Calculations on AuCuIn2Sn6 [C2] with PBE (remark: doubtful) yield a density of states within about 0.2 eV of the Fermi energy of 0.418 states/eV per atom.
Calculations on Ba2PbSnO6 [P4/mmm, #123] (+1% uniaxial strain along [110]) with PBEsol (remark: doubtful: the average over energy may be far from the value at the Fermi level itself, and can even change the other way) yield a density of states within about 0.2 eV of the Fermi energy of 0.219 states/eV per atom.
Calculations on ScHfCo4 [F-43m] with PBEsol yield a density of states within about 0.2 eV of the Fermi energy of 1.114 states/eV per atom.
Calculations on Cd2NF [R-3m] (+1.5% uniaxial strain along [0001]) with r2SCAN yield a density of states within about 0.2 eV of the Fermi energy of 0.129 states/eV per atom.
With PBE, we obtain for PdFe [Pm-3m, #221] a density of states within about 0.2 eV of the Fermi energy of 1.433 states/eV per atom, an average v_F of 2.832 10⁵ m/s, a spin polarization around the Fermi energy of -83.40 % and a largest on-site spin moment of 3.099 μB. As measured, PdFe (CuAuI type, P4/mmm) has an ordered moment of 2.85 μB (for Fe).
With PBE+D3(BJ), we obtain for beta-In2Se3 [R-3m] a density of states within about 0.2 eV of the Fermi energy of 0.102 states/eV per atom.
With PBE+SOC, we obtain for a two-dimensional crystal of MoReS2Se2 a density of states within about 0.2 eV of the Fermi energy of 0.515 states/eV per atom.
With WC, we obtain for CoNi3Sn4 [P2/m, #10] a density of states within about 0.2 eV of the Fermi energy of 0.558 states/eV per atom.
Calculations on TaNi3 [Pmmn, #59] with PBE yield a density of states within about 0.2 eV of the Fermi energy of 0.631 states/eV per atom.
Calculations on NiAs-type rhodium monotelluride with PBEsol yield a density of states within about 0.2 eV of the Fermi energy of 0.612 states/eV per atom, an average v_F of 5.150 10⁵ m/s, a direction-averaged ω_p of 5.850 eV, a Drude plasma frequency for light polarized in the basal plane of 5.434 eV, an unscreened plasma frequency along c of 6.603 eV and an orientation-averaged ρλ product of 10.06 10⁻¹⁶ Ω m².
With optB86b-vdW, we obtain for Th2BiN2 [I4/mmm] (at 1 GPa) a density of states within about 0.2 eV of the Fermi energy of 0.179 states/eV per atom.
With LDA, we obtain for tantalum disilicide [I4/mmm, #139] a density of states within about 0.2 eV of the Fermi energy of 0.275 states/eV per atom and an average v_F of 7.634 10⁵ m/s.
Calculations on Pt2Ni2SiGe3 [Pm, #6] (+3.6% uniaxial strain along [010]) with RPBE yield a density of states within about 0.2 eV of the Fermi energy of 0.338 states/eV per atom.
Calculations on GeAs2Te4 [I-4m2] (at 2 GPa) with PBE (remark: doubtful) yield a density of states within about 0.2 eV of the Fermi energy of 0.370 states/eV per atom.
Calculations on silicon carbide [Pm, #6] (on the lattice of GeC) with r2SCAN yield a density of states within about 0.2 eV of the Fermi energy of 0.222 states/eV per atom.
With LDA, we obtain for TaSiC2 [P63mc] (-2.25% uniaxial strain along [1-100]) a density of states within about 0.2 eV of the Fermi energy of 0.380 states/eV per atom.
Calculations on SrCaNb2O6 [P4/mmm, #123] with r2SCAN yield a density of states within about 0.2 eV of the Fermi energy of 0.238 states/eV per atom.
Calculations on HfZr2VN2 [Amm2, #38] with PBEsol yield a density of states within about 0.2 eV of the Fermi energy of 0.525 states/eV per atom.
With LDA, we obtain for rutile palladium dioxide a density of states within about 0.2 eV of the Fermi energy of 0.772 states/eV per atom.
With r2SCAN, we obtain for Hf2Ti3N5 [I4/mmm, #139] (+1.5% uniaxial strain along [100]) a density of states within about 0.2 eV of the Fermi energy of 0.367 states/eV per atom.
With WC, we obtain for a two-dimensional crystal of Zr2TaTiSe8 (remark: doubtful) a density of states within about 0.2 eV of the Fermi energy of 0.348 states/eV per atom.
With RPBE, we obtain for TiVO4 [Imm2, #44] a density of states within about 0.2 eV of the Fermi energy of 0.460 states/eV per atom and a largest on-site spin moment of 0.796 μB.
Calculations on SrCuO2 [P4/mmm, #123] (on the lattice of CaCuO2) with r2SCAN yield a density of states within about 0.2 eV of the Fermi energy of 0.167 states/eV per atom and an average v_F of 7.013 10⁵ m/s.
With GFN1-xTB (tight binding), we obtain for Si2CGe [Cm, #8] (-2.4% biaxial strain in the (010) plane) a density of states within about 0.2 eV of the Fermi energy of 0.039 states/eV per atom, a strain energy of 16.12 meV per atom and a mean biaxial stress (tension positive) of -6.788 GPa.